{"compound": "Sr₂MgAs₂", "space_group": "Ibam, No. 72", "method": "r2SCAN+rVV10", "ΔE_f [eV per atom]": -1.25}
{"compound": "NaTaS6", "space_group": "Cc", "method": "r²SCAN", "NN S–S separation [Å]": 2.06, "shortest Ta–S distance [Å]": 2.50, "shortest Na–S distance [Å]": 2.93}
{"compound": "CuCdPu2O8", "space_group": "Cmmm", "method": "r²SCAN", "electron mass parallel to the a-axis [m_0]": 1.7, "electron effective mass along the b axis [m_0]": 2.1, "electron m* (∥ c) [m_0]": 4.3}
{"compound": "Ca₂NiPdZn", "space_group": "Imm2, No. 44", "method": "r²SCAN", "bare Drude plasma energy [eV]": 4.89, "lowest bare plasma energy over all polarisations [eV]": 4.21, "lowest-energy plasmon [eV]": 7.55, "plasmonic FOM (−Re ε/Im ε) at 633 nm": 0.46, "solar absorptance of an opaque sample [%]": 39, "visible light transmittance of a 10 nm film [%]": 36}
{"compound": "Cu(O₂)F", "space_group": "Pmn2₁, No. 31", "method": "r²SCAN", "electron DOS mass m_de [m_0]": 2.4, "effective density of states in the conduction band at 300 K [per cm³]": 9.6e+19, "energy distance to the next-lowest conduction band with the same spin orientation [eV]": 0.14, "effective mass of a hole (m*_h) [m_0]": 2.8, "hole DOS effective mass [m_0]": 6.8, "effective density of states at the valence band edge at 300 K [per cm³]": 4.4e+20}
{"compound": "NdCoSi", "space_group": "P4/nmm, No. 129", "method": "r²SCAN", "DOS(E_F) [per eV per atom]": 0.32}
{"compound": "Cu₂Zn₃", "space_group": "Imma, No. 74", "method": "r²SCAN", "DOS(E_F) [per eV per atom]": 0.24}
{"compound": "SrCa₂Ir", "space_group": "Cmcm, No. 63", "method": "r²SCAN", "Drude plasma energy ħΩ_p [eV]": 2.82, "v_F,rms [×10⁵ m/s]": 4.14, "product of resistivity and mean free path [×10⁻¹⁶ Ω m²]": 26.3, "minimum plasma energy ħω_p [eV]": 2.63, "maximum plasma frequency [eV]": 3.08, "figure of merit ρλ along the optimal transport axis [×10⁻¹⁶ Ω m²]": 22.5}